{"compound": "oxygen incorporated substitutionally at one lattice site 5.2 Å into ferromagnetic nickel from its (100) surface", "system": "optimized geometry has O off its nominal site", "method": "rev-vdW-DF2", "h_O above the clean-surface top atomic plane [Å]": -4.71, "deviation of the oxygen atom from the regular lattice position [Å]": 0.85, "minimum O–Ni interatomic distance [Å]": 1.87, "O Bader charge [e]": -0.85, "change in the slab's magnetic moment [μB]": -0.2, "largest shift in a host atom's position [Å]": 0.05}
{"compound": "O_Ti in C49-TiSi2(021) (Si termination, site depth 1.3 Å)", "system": "axes a < c < b, O relaxes off the site", "method": "rev-vdW-DF2", "remark": "the real surface would probably be partly covered by its own adatoms", "h_O above the clean-surface top atomic plane [Å]": 0.32, "deviation of the oxygen atom from the regular lattice position [Å]": 2.28, "minimum O–Si interatomic distance [Å]": 1.76, "minimum O–Ti interatomic distance [Å]": 2.17, "O Bader charge [e]": -1.56, "largest shift in a host atom's position [Å]": 0.20}
{"compound": "O in place of one Si atom in the top plane of the Si-terminated MnP-type RhSi(011) surface", "system": "shortest axis b, longest axis c, oxygen relaxes out of the lattice site", "method": "rev-vdW-DF2", "h_O above the clean-surface top atomic plane [Å]": -0.06, "deviation of the oxygen atom from the regular lattice position [Å]": 0.90, "minimum O–Si interatomic distance [Å]": 1.70, "O Bader charge [e]": -1.21, "largest shift in a host atom's position [Å]": 0.13}
{"compound": "substitutional O at the Al site 4.1 Å below the Al/Co-terminated CoAl(110) surface", "system": "optimized geometry has O off its nominal site", "method": "rev-vdW-DF2", "h_O above the clean-surface top atomic plane [Å]": -3.22, "deviation of the oxygen atom from the regular lattice position [Å]": 1.30, "minimum O–Al interatomic distance [Å]": 1.82, "minimum O–Co interatomic distance [Å]": 1.95, "O Bader charge [e]": -1.22, "largest shift in a host atom's position [Å]": 0.29}
{"compound": "substitutional O at the Al site 2.2 Å below the Al/Rh-terminated RhAl(110) surface", "system": "optimized geometry has O off its nominal site", "method": "rev-vdW-DF2", "remark": "metastable, as the impurity lies over 1 eV lower away from the site", "h_O above the clean-surface top atomic plane [Å]": -2.08, "deviation of the oxygen atom from the regular lattice position [Å]": 1.35, "minimum O–Al interatomic distance [Å]": 1.82, "minimum O–Rh interatomic distance [Å]": 2.02, "O Bader charge [e]": -1.10, "largest shift in a host atom's position [Å]": 0.18}
{"compound": "adsorbed O atom on NiSi2(111) with Si termination", "system": "O coverage 5.9 atoms/nm² (3 per cell), most weakly bound adatom at its most stable site, the rest staying adsorbed", "method": "rev-vdW-DF2", "remark": "the layer reconstructs the surface, and other reconstructions may be lower; metastable, as a structure with a displaced host atom lies lower", "h_O above the clean-surface top atomic plane [Å]": 1.45, "minimum O–Si interatomic distance [Å]": 1.70, "minimum separation between this O and the remaining O adatoms [Å]": 2.64, "O Bader charge [e]": -1.53}
{"compound": "transition state for diffusion of O into the Al-terminated θ-CuAl2(001) surface", "system": "weakest-bound atom of a 5.5 atoms/nm² O adlayer (4 per supercell), between its preferred adsorption site and its preferred subsurface site in the top 2.15 Å, others still adsorbed", "method": "rev-vdW-DF2", "h_O above the clean-surface top atomic plane [Å]": -0.76, "minimum O–Al interatomic distance [Å]": 1.81, "minimum separation between this O and the remaining O adatoms [Å]": 2.49, "O Bader charge [e]": -1.75}
{"compound": "substitutional O at the Si site 0.6 Å below the Co/Si-terminated CoSi(100) surface", "system": "optimized geometry has O off its nominal site", "method": "rev-vdW-DF2", "h_O above the clean-surface top atomic plane [Å]": 0.47, "deviation of the oxygen atom from the regular lattice position [Å]": 1.71, "minimum O–Si interatomic distance [Å]": 1.64, "minimum O–Co interatomic distance [Å]": 2.09, "O Bader charge [e]": -1.33, "largest shift in a host atom's position [Å]": 0.29}
{"compound": "Al/Sc-terminated Al3Sc(111) with O at the transition state for inward diffusion", "system": "the most weakly bound atom of an adsorbed layer of 4.6 O atoms/nm² (4 per cell), with the others left on the surface, between its most stable site up to 2.15 Å deep and that 2.15 to 4.3 Å deep", "method": "rev-vdW-DF2", "h_O above the clean-surface top atomic plane [Å]": -2.63, "minimum O–Al interatomic distance [Å]": 1.80, "minimum O–Sc interatomic distance [Å]": 2.13, "minimum separation between this O and the remaining O adatoms [Å]": 4.34, "O Bader charge [e]": -1.75}
{"compound": "subsurface interstitial O under the Ir(111) surface", "system": "the most weakly bound atom of an adsorbed layer of 5.2 O atoms/nm² (3 per cell), with the others left on the surface, most stable site 2.15 to 4.3 Å deep", "method": "rev-vdW-DF2", "h_O above the clean-surface top atomic plane [Å]": -3.64, "minimum O–Ir interatomic distance [Å]": 1.95, "minimum separation between this O and the remaining O adatoms [Å]": 5.33, "O Bader charge [e]": -0.85}
{"compound": "adsorbed O atom on IrAl(110) with mixed Al–Ir termination", "system": "O at 2.0 at./nm², strongest binding site", "method": "rev-vdW-DF2", "h_O above the clean-surface top atomic plane [Å]": 1.03, "minimum O–Al interatomic distance [Å]": 1.83, "minimum O–Ir interatomic distance [Å]": 2.20, "O Bader charge [e]": -1.39}
{"compound": "transition state for O penetration into the Cu(110) surface", "system": "θ_O = 1.8 atoms/nm², between the lowest surface minimum and the lowest subsurface minimum at depth ≤ 2.15 Å", "method": "rev-vdW-DF2", "h_O above the clean-surface top atomic plane [Å]": -1.50, "minimum O–Cu interatomic distance [Å]": 1.94, "O Bader charge [e]": -1.01}
{"compound": "substitutional O on one Si site 4.4 Å below the Si-terminated (112) surface of tetragonal WSi2", "system": "optimized geometry has O off its nominal site", "method": "rev-vdW-DF2", "h_O above the clean-surface top atomic plane [Å]": -2.74, "deviation of the oxygen atom from the regular lattice position [Å]": 1.67, "minimum O–Si interatomic distance [Å]": 1.71, "O Bader charge [e]": -1.38, "largest shift in a host atom's position [Å]": 0.58}
{"compound": "O in place of one Ti atom 1.1 Å below the Si/Ti-terminated Ti5Si3(0001) surface", "system": "O relaxes off the site", "method": "rev-vdW-DF2", "remark": "a whole plane shifted sideways, so it may depend on the slab's size; metastable, as the impurity lies over 1 eV lower away from the site", "h_O above the clean-surface top atomic plane [Å]": 0.70, "deviation of the oxygen atom from the regular lattice position [Å]": 2.30, "minimum O–Si interatomic distance [Å]": 1.84, "minimum O–Ti interatomic distance [Å]": 1.96, "O Bader charge [e]": -1.38, "largest shift in a host atom's position [Å]": 1.11}
{"compound": "adsorbed O atom on the Rh(111) surface", "system": "O coverage 10.6 atoms/nm² (6 per cell), most weakly bound adatom at its most stable site, the rest staying adsorbed", "method": "rev-vdW-DF2", "h_O above the clean-surface top atomic plane [Å]": 1.36, "minimum O–Rh interatomic distance [Å]": 1.99, "minimum separation between this O and the remaining O adatoms [Å]": 2.88, "O Bader charge [e]": -0.66}
{"compound": "O in place of one Al atom 4.2 Å below the Al/Ni-terminated NiAl(110) surface", "system": "O relaxes off the site", "method": "rev-vdW-DF2", "h_O above the clean-surface top atomic plane [Å]": -3.25, "deviation of the oxygen atom from the regular lattice position [Å]": 1.30, "minimum O–Al interatomic distance [Å]": 1.79, "minimum O–Ni interatomic distance [Å]": 2.05, "O Bader charge [e]": -1.26, "largest shift in a host atom's position [Å]": 0.22}
{"compound": "oxygen substituting for a single silicon atom 0.6 Å beneath the nickel-terminated (100) surface of delta-Ni2Si", "system": "unit cell with b < a < c", "method": "rev-vdW-DF2", "h_O above the clean-surface top atomic plane [Å]": 0.08, "deviation of the oxygen atom from the regular lattice position [Å]": 0.69, "minimum O–Ni interatomic distance [Å]": 1.93, "O Bader charge [e]": -0.96, "largest shift in a host atom's position [Å]": 0.41}
{"compound": "substitutional O at the Si site 0.7 Å below the Si/Ti-terminated TiSi(210) surface", "system": "axes b < c < a, O relaxes off the site", "method": "rev-vdW-DF2", "h_O above the clean-surface top atomic plane [Å]": -0.88, "deviation of the oxygen atom from the regular lattice position [Å]": 0.96, "minimum O–Ti interatomic distance [Å]": 1.85, "O Bader charge [e]": -1.26, "largest shift in a host atom's position [Å]": 0.31}
{"compound": "substitutional O at a top-layer Co site of the Co/Si-terminated CoSi2(110) surface", "system": "optimized geometry has O off its nominal site", "method": "rev-vdW-DF2", "h_O above the clean-surface top atomic plane [Å]": 0.89, "deviation of the oxygen atom from the regular lattice position [Å]": 1.57, "minimum O–Si interatomic distance [Å]": 1.72, "O Bader charge [e]": -1.56, "largest shift in a host atom's position [Å]": 0.47}
{"compound": "one O atom replacing one Al atom 5.4 Å under the Al-terminated (110) face of Al3Ti", "system": "optimized geometry has O off its nominal site", "method": "rev-vdW-DF2", "h_O above the clean-surface top atomic plane [Å]": -3.85, "deviation of the oxygen atom from the regular lattice position [Å]": 2.13, "minimum O–Al interatomic distance [Å]": 1.90, "minimum O–Ti interatomic distance [Å]": 1.93, "O Bader charge [e]": -1.74, "largest shift in a host atom's position [Å]": 0.19}
{"compound": "O in place of one Mo atom 1.1 Å below the Si-terminated tetragonal MoSi2(112) surface", "system": "O relaxes off the site", "method": "rev-vdW-DF2", "remark": "metastable, as the impurity lies over 1 eV lower away from the site", "h_O above the clean-surface top atomic plane [Å]": -1.16, "deviation of the oxygen atom from the regular lattice position [Å]": 1.33, "minimum O–Si interatomic distance [Å]": 1.81, "O Bader charge [e]": -1.66, "largest shift in a host atom's position [Å]": 0.44}
{"compound": "one O atom filling a single Si vacancy in the top atomic layer of the Si-terminated (10-12) facet of TaSi2", "system": "optimized geometry has O off its nominal site", "method": "rev-vdW-DF2", "h_O above the clean-surface top atomic plane [Å]": 0.32, "deviation of the oxygen atom from the regular lattice position [Å]": 1.66, "minimum O–Ta interatomic distance [Å]": 1.94, "O Bader charge [e]": -1.06, "largest shift in a host atom's position [Å]": 0.19}
{"compound": "O in place of one N atom 2.1 Å below the TiN(100) surface", "method": "rev-vdW-DF2", "remark": "run without spin, though it may be magnetic", "h_O above the clean-surface top atomic plane [Å]": -2.15, "deviation of the oxygen atom from the regular lattice position [Å]": 0.01, "minimum O–Ti interatomic distance [Å]": 2.00, "O Bader charge [e]": -1.38, "largest shift in a host atom's position [Å]": 0.11}